Simulation summary

Task: estimate the r²SCAN result for MnGa2 (P-1, no. 2).
Answer: maximum local moment m_max 3.47 Bohr magnetons, μ_0M_s 0.00 T, abs((N_↑ − N_↓)/(N_↑ + N_↓)) at E_F 0.00 % and lowest energy among non-FM spin configurations, referenced to FM -178 meV per magnetic atom

Q: What does r2SCAN+U give for iron(II) molybdate (P2/c, no. 13)?
A: The maximum local moment m_max is 3.40 Bohr magnetons, the μ_0M_s is 0.00 T and the lowest energy among non-FM spin configurations, referenced to FM is -9 meV per magnetic atom.

Q: What does r²SCAN give for ScHf (P-6m2, no. 187) (remark: the magnetic order is undecided)?
A: The maximum local moment m_max is 0.11 Bohr magnetons, the μ_0M_s is 0.05 T, the abs((N_↑ − N_↓)/(N_↑ + N_↓)) at E_F is 1 % and the lowest energy among non-FM spin configurations, referenced to FM is 2 meV per magnetic atom.

Task: estimate the HSE06 result for perovskite gadolinium orthogallate.
Answer: maximum local moment m_max 6.87 Bohr magnetons, μ_0M_s 0.00 T and lowest energy among non-FM spin configurations, referenced to FM -1 meV per magnetic atom